DFT results

compound & symmetry & case & functional & remark & result \\
\hline
AgAl$_{3}$ & P4/nmm, #129 & (100) surface, t$_{film}$ = 8.6 Å & DFT-PBEsol & - & surface energy σ 1.07 J/m² \\
Mn$_{3}$Ni & P6$_{3}$/mmc, #194 & (0001) surface, t$_{film}$ = 5.9 Å & DFT-PBEsol & doubtful & net spin moment 0.32 Bohr magnetons per atom \\
CoPtNi$_{2}$Al$_{4}$ & P4mm, #99 & - & PET-OMat-S (machine-learned potential) & - & wavenumber of the lowest-lying optical phonon at the Brillouin zone centre (negative if imaginary) 69.83 1/cm \\
Sc5Ru4Ga & P4/mmm & (101) surface, 9.4 Å film & r2SCAN+rVV10 & - & computed VBM–CBM gap 0.00 eV \\
HfPtSe$_{2}$Te$_{2}$ & P$\bar{3}$m1, #164 & neutral Hf monovacancy, supercell of 24 atoms & r2SCAN+rVV10 & - & DOS within ~0.4 eV of E$_{F}$ 0.373 states/eV per atom \\
Pd8InSn2 & Immm & - & N12 & - & DOS within ~0.4 eV of E$_{F}$ 0.339 states/eV per atom \\
InAl$_{3}$As$_{3}$Sb & Amm2, #38 & neutral Al monovacancy (next to 2 As and 2 Sb), pure-element reservoirs, 32-atom supercell & DFT-PBEsol & - & ΔE$_{f}$ 2.83 eV \\
Ca$_{3}$As$_{2}$P & P$\bar{6}$2m, #189 & Sc replacing Ca (site 2 of 2), on 1 of 18 sublattice sites & DFT-PBEsol & - & substitutional energy -0.12 eV \\